Calculated properties

amorphous InGaZnO4 of low density (4.75 g/cm³), In atom (bonded to 5 O and 1 H; to 5 O without the defect; 2.06 Å from the defect) at interstitial H (charge -1; as H on metal; nearest metals In at 1.9 Å, In at 2.1 Å, In at 2.8 Å, In at 2.8 Å and Zn at 2.9 Å) by HSE06 on r²SCAN geometries (remark: such values missed their lab check, which had only other elements; a learned potential made the glass; the structure isn't a minimum in HSE06; usually not the lowest form at this charge) -> QCC C_Q for In-115 224 MHz